First-principles data

r2SCAN ΔSCF on r2SCAN+rVV10 geometries gives a surface Al atom (bonded to 3 N, and to I of the adsorbate; level with the adsorbate-free surface's top heavy atom) beside intact adsorbed SiH2I2 on pristine AlN (10-10) facet (coverage 1.08 per nm²) (remark: its lab check passed, but had no case like this; at best metastable, as a reacted form is lower) a binding energy offset of the aluminum 2p3/2 photoemission peak from the substrate's own peak of 0.43 eV, an initial-state term of ΔE<sub>B</sub>(Al 2p3/2) relative to the substrate line of 0.46 eV and a final-state term of ΔE<sub>B</sub>(Al 2p3/2) relative to the substrate peak of -0.03 eV. r2SCAN ΔSCF on r2SCAN+rVV10 geometries predicts that a surface Al atom (bonded to 4 O and F, and to O of the adsorbate; 1.7 Å below the adsorbate-free surface's top heavy atom) beside intact adsorbed hexafluoroacetylacetone (enol) on a-Al<sub>2</sub>O<sub>3</sub> with F coverage of 7.2 nm⁻² (coverage 0.90 per nm²) (remark: its lab check passed, but had no case like this; one small patch, and a learned potential made the glass; the surface is metastable, as it has a lower form) has a binding energy offset of the aluminum 2p3/2 photoemission peak from the substrate's own peak of 0.74 eV, an initial-state term of ΔE<sub>B</sub>(Al 2p3/2) relative to the substrate line of 0.65 eV and a final-state term of ΔE<sub>B</sub>(Al 2p3/2) relative to the substrate peak of 0.09 eV. HSE06 ΔSCF on r2SCAN+rVV10 geometries predicts that an Al atom (in C2H6Al; bonded to 2 C, and to 2 Ge of the surface) of the adsorbed product of the step AlMe3 → AlMe2* + Me* on bare Ge(100), with buckled dimers (p(2×2)) (coverage 0.78 per nm²) (remark: not checked against measurements; the product may have lower forms) has an Al 2p3/2 core-level shift vs. Al bonded to 3 C in gas-phase Al(CH3)3 of -2.13 eV. PBEsol ΔSCF on r2SCAN+rVV10 geometries predicts that an Al atom (in C4H10Al; bonded to 2 C, and to O of the surface) of reacted AlEt3 (split into C4H11AlO (with OH from the slab, with no bond to the surface) and C2H5 (on Si)) on Si<sub>0.5</sub>Ge<sub>0.5</sub>(100) slab with one Si-bound OH and one Ge-bound H per dimer, alternating between the two sides of the row (coverage 0.82 per nm²) (remark: not checked against measurements; one random arrangement of the alloy; other products may be lower) has a ΔBE(Al 2p3/2) relative to Al bound to 3 C in TEAl vapor of -0.53 eV. PBEsol ΔSCF on r2SCAN+rVV10 geometries gives an Al atom (in AlCl2; bonded to 2 Cl, and to 2 Pt of the surface) of the adsorbed product of the step AlCl3 → AlCl2* + Cl* on bare Pt(111) (coverage 0.94 per nm²) (remark: not checked against measurements; the program warned about the relaxation's electronic state; the product may have lower forms) an E<sub>B</sub>(Al 2p3/2) + Φ(adsorbate-free surface) − E<sub>B</sub>(Al 2p3/2 of Al bonded to 3 Cl in gas-phase AlCl<sub>3</sub>) of -3.49 eV. HSE06 ΔSCF on r2SCAN+rVV10 geometries gives an Al atom (bonded to 2 C and Cl, and to As of the surface) of intact adsorbed AlMe2Cl on pristine GaAs (110) facet (coverage 0.74 per nm²) (remark: not checked against measurements) an Al 2p3/2 core-electron binding energy shift (ΔCEBE) relative to Al attached to 2 C and Cl in an isolated (CH3)2AlCl molecule of -2.36 eV.